r2SCAN+rVV10 run on amorphous sp²-bonded BN, reaction B-N + H2 → B-H + H-N of one molecule with one B-N bond, at one 1.46 Å bond picked as typical, with the attacked B bonded to 3 N, and the leaving N to 3 B at angles of 119° and 129° to the bond, in the product (remark: the glass is a bond-switching model; the attacked bond doesn't fully break) finished: B···N separation of the attacked centre and the leaving atom = 1.68 Å, separation between the B under attack and the incoming molecule's attacking H = 1.23 Å, d(H_attacking–H_transferred) = 2.14 Å, separation between the departing nitrogen and the hydrogen being transferred = 1.03 Å